Calculated properties

Crystal & Space group & Case & Method & Result \\
\hline
indium(III) arsenide & - & iron-for-indium substitution & the study of a defect (r²SCAN+rVV10, against HSE06's band edges) & defect formation energy for a midgap Fermi level, minimized over the allowed atomic chemical potentials 1.05 eV \\
geikielite (magnesium metatitanate) & - & interstitial hydrogen atom & the study of a defect (r²SCAN, against HSE06's band edges, with one trapped carrier's self-interaction removed) & defect formation energy for a midgap Fermi level, minimized over the allowed atomic chemical potentials 0.49 eV \\
MgCd2ZnSe4 & I-4 & Tl on Mg's site & the study of a defect (r²SCAN+rVV10, against HSE06's band edges, with one trapped carrier's self-interaction removed) & defect formation energy for a midgap Fermi level, minimized over the allowed atomic chemical potentials 0.28 eV; defect formation energy at mid-gap on the lowest-energy site under the most favorable growth conditions 0.28 eV \\
BeSiAsP & No. 9 & antisite beryllium on the silicon sublattice & the study of a defect (r²SCAN, against HSE06's band edges) & defect formation energy for a midgap Fermi level, minimized over the allowed atomic chemical potentials 0.72 eV \\
Ba$_2$SiTe$_4$ & No. 11 & interstitial iron atom & the study of a defect (r²SCAN+rVV10, against HSE06's band edges) & defect formation energy for a midgap Fermi level, minimized over the allowed atomic chemical potentials 1.76 eV; interstitial formation energy at mid-gap (elemental reference) 1.48 eV \\
Ag$_2$MgGeO$_4$ & No. 82 & interstitial silver & the study of a defect (r²SCAN, against HSE06's band edges) & defect formation energy for a midgap Fermi level, minimized over the allowed atomic chemical potentials 1.25 eV; interstitial formation energy at mid-gap (elemental reference) 1.19 eV \\
ordered Mg$_{0.25}$Cd$_{0.75}$O & No. 215 & interstitial hydrogen atom & the study of a defect (r²SCAN, against HSE06's band edges) & defect formation energy for a midgap Fermi level, minimized over the allowed atomic chemical potentials -0.47 eV \\
Bi$_2$ZrO$_5$ & No. 62 & interstitial phosphorus atom & the study of a defect (r²SCAN, against HSE06's band edges) & defect formation energy for a midgap Fermi level, minimized over the allowed atomic chemical potentials 2.85 eV; interstitial formation energy at mid-gap (elemental reference) -1.93 eV \\
Lu2MgSe4 & Fd-3m & interstitial H & the study of a defect (r²SCAN+rVV10, against HSE06's band edges) & defect formation energy for a midgap Fermi level, minimized over the allowed atomic chemical potentials 1.70 eV \\
Hg$_4$BeSe$_5$ & No. 82 & interstitial potassium atom & the study of a defect (r²SCAN+rVV10, against HSE06's band edges) & defect formation energy for a midgap Fermi level, minimized over the allowed atomic chemical potentials 0.67 eV; interstitial formation energy at mid-gap (elemental reference) -1.48 eV \\
Al$_2$GeTe & No. 122 & antimony-for-tellurium substitution & the study of a defect (r²SCAN+rVV10, against HSE06's band edges) & defect formation energy for a midgap Fermi level, minimized over the allowed atomic chemical potentials 0.26 eV \\
Zn3TeSe2 & Cc & Sb on Se's site & the study of a defect (r²SCAN+rVV10, against HSE06's band edges, with one trapped carrier's self-interaction removed) & defect formation energy for a midgap Fermi level, minimized over the allowed atomic chemical potentials 0.62 eV; defect formation energy at mid-gap on the lowest-energy site under the most favorable growth conditions 0.62 eV \\